PBEsol predicts that Ag3AuHg4Te4I4 (Pm) has a mean nearest-neighbour (NN) distance of silver for a coordination number of 5 of 2.848 Å and a mean nearest-neighbour (NN) distance of gold for a coordination number of 5 of 2.905 Å.
PBEsol gives La3Ag3AuSn4 (Cm) a mean nearest-neighbour (NN) distance of silver for a coordination number of 5 of 2.840 Å and a mean nearest-neighbour (NN) distance of gold for a coordination number of 5 of 2.822 Å.
PBEsol gives La₃AgAu₃Sn₄ (Cm) a mean nearest-neighbour (NN) distance of silver for a coordination number of 5 of 2.865 Å and a mean nearest-neighbour (NN) distance of gold for a coordination number of 5 of 2.834 Å.